| compound | system | method | remark | E_int at R = 0.45 Å [eV] | E_int at R = 0.5 Å [eV] | E_int at R = 0.6 Å [eV] | E_int at R = 0.7 Å [eV] | E_int at R = 0.8 Å [eV] | E_int at R = 0.9 Å [eV] |
|---|---|---|---|---|---|---|---|---|---|
| free pair of neutral silicon and chromium atoms | lowest electronic state found, relative to the separated-atom limit | scalar-relativistic LDA | not checked against measurements | 950.2 | 703.5 | 413.7 | 261.8 | 165.4 | 100.3 |